First-principles data

rhombohedral FeGaF₆ (R3̄); r²SCAN+U; net magnetization: 0.0 Bohr magnetons per atom
monoclinic CsHgVBr₆ (C2); r²SCAN+U+rVV10; net magnetization: 0.0 Bohr magnetons per atom
sarcopside-type cobalt phosphate; r²SCAN+U; net magnetization: 0.2 Bohr magnetons per atom
Pu3PO3 (R-3); DFT-r2SCAN; net magnetization: 2.1 Bohr magnetons per atom
monoclinic Co₆NiPd (C2/m); DFT-r2SCAN; net magnetization: 1.5 Bohr magnetons per atom
CsHgRuCl6 (P312); r²SCAN+rVV10; net magnetization: 0.0 Bohr magnetons per atom
monoclinic Cs₂Cu₂NpSe₄ (C2/m); r²SCAN+rVV10; net magnetization: 0.0 Bohr magnetons per atom
trigonal CaMnRuO₆ (P312); r²SCAN+U; net magnetization: 0.1 Bohr magnetons per atom